## ordered SnSe1.25S0.75 [Cm], uniaxial [100] strain of -1%
GGA-PBE results
energy relative to the unstrained structure: 0.479 meV/atom
uniaxial stress σ (positive in tension): -0.575 GPa

## α-Si3N4, uniaxial [1-100] strain of +1%
GGA-PBEsol results
energy relative to the unstrained structure: 1.029 meV/atom
uniaxial stress σ (positive in tension): 3.286 GPa

## TiO2 [Pnma], biaxial ε∥ = -3%, (001) plane
MACE-MPA-0 (machine-learned potential) results
remark: doubtful
energy relative to the unstrained structure: 8.949 meV/atom
average in-plane stress (tensile positive): -2.024 GPa

## Ti2MoIrSi4 [Pm], biaxial ε∥ = -4.5%, (001) plane
PET-MAD-S 1.6 (machine-learned potential) results
energy relative to the unstrained structure: 39.92 meV/atom
average in-plane stress (tensile positive): -8.386 GPa

## ordered In0.5Ga0.5Sb [P3m1], uniaxially strained by +3% along [1-100], zero transverse strain
PET-OMAD-S (machine-learned potential) results
energy relative to the unstrained structure: 6.173 meV/atom
uniaxial stress σ (positive in tension): 2.050 GPa

## ordered PbTe0.25Se0.75 [Pm-3m], uniaxial [111] strain of -1.2%
GGA-PBE results
energy relative to the unstrained structure: 0.674 meV/atom
uniaxial stress σ (positive in tension): -0.560 GPa

## Cd2ZnCl6 [C2/m], +1.6% biaxial strain in the (010) plane, other dimensions held
PET-MAD-S 1.6+D3(BJ) (machine-learned potential) results
energy relative to the unstrained structure: 2.031 meV/atom
average in-plane stress (tensile positive): 0.823 GPa

## InGaAlSb3 [P3m1], biaxial ε∥ = +0.5%, (0001) plane
PET-OMat-S (machine-learned potential) results
energy relative to the unstrained structure: 0.451 meV/atom
average in-plane stress (tensile positive): 0.448 GPa